crystal & case & theory & remark & log10 of the reactive sticking coefficient at 300 °C, neglecting site blocking by the layer \\
\hline
reaction Ru(cymene)(tmm)* → Ru(cymene)* + tmm* on Ru(0001) precovered with 7.5 CO per nm² & 1.59 nm² cell, cymene: p-cymene, tmm: trimethylenemethane & harmonic transition-state theory on RPBE//rev-vdW-DF2 & the path may rise further; any barrier to entering the layer is left out; only an estimate, as no saddle converged; may be too fast, as any rise to the separated fragments isn't counted & -35.3 \\
elementary step CH$_3$CH$_2$OH* → CH$_2$CH$_2$OH* + H* on O-covered Mo(110) with 10.7 preadsorbed O atoms per nm² & A = 1.12 nm² & harmonic transition-state theory on optB88-vdW//rev-vdW-DF2 & the same calculation in rev-vdW-DF2 missed its lab check on clean surfaces' barriers; the layer has a lower arrangement that the search missed; the layer rearranges into a higher form than its reference, and a lower one may exist; any barrier to entering the layer is left out & -3.4 \\